DFT results

With rev-vdW-DF2, we obtain for SrSnO2 (space group P21/m) an average electron effective mass of 0.93 m_0.
With GGA-PBEsol, we obtain for Al2AsP (space group P3m1) an average electron effective mass of 0.32 m_0.
With PBE+D3(BJ), we obtain for YPbPI2 (space group P-6m2) (under an applied pressure of 2 GPa) an average electron effective mass of 0.89 m_0.
Calculations on Al2AsSb (space group Pmm2) with PBE+D3 yield an average electron effective mass of 0.16 m_0.